formula	space group	system	functional	remark	result
baddeleyite (ZrO<sub>2</sub>)	-	Sr-Ta pair (SrZr–TaZr), charge 0, spin 1/2, about C1 symmetry, nucleus: Zr with 7 O at 2.03 to 2.47 Å, 2.04 Å from the atom with the most spin	r²SCAN on HSE06 geometries	this charge is never the stable one	C<sub>Q</sub>(⁹¹Zr) 30.0 MHz; ∫(ρ↑ − ρ↓) dV over the atom's Voronoi cell -0.016 electrons
HfZrO4	Pc	Y on Hf's site, polar orthorhombic phase, Hf and Zr in alternate (001) planes, charge +1, spin 1, about C1 symmetry, nucleus: Zr with 7 O at 2.06 to 2.24 Å, 4.21 Å from the atom with the most spin	r²SCAN on HSE06 geometries	a lower, rearranged state exists; the defect's images may have set the spin's place	C<sub>Q</sub>(⁹¹Zr) 31.6 MHz; ∫(ρ↑ − ρ↓) dV over the atom's Voronoi cell -0.019 electrons
aluminum nitride AlN	-	Ti-Zr pair (TiAl–ZrAl), charge +1, spin 1/2, about Cs symmetry, nucleus: Zr with 5 N at 2.03 to 2.87 Å, part of the defect, 3.12 Å from the atom with the most spin	HSE06 hybrid DFT	not checked against measurements	C<sub>Q</sub>(⁹¹Zr) -21.3 MHz; η<sub>EFG</sub> 0.47
zircon (ZrSiO<sub>4</sub>)	-	oxygen–silicon divacancy (VO–VSi), charge -1, spin 1/2, about C1 symmetry, nucleus: Zr with 8 O at 1.92 to 2.38 Å, 4.51 Å from the atom with the most spin	HSE06 hybrid DFT	this charge is never the stable one; the sign means little, as η is near 1	C<sub>Q</sub>(⁹¹Zr) 43.4 MHz; η<sub>EFG</sub> 0.91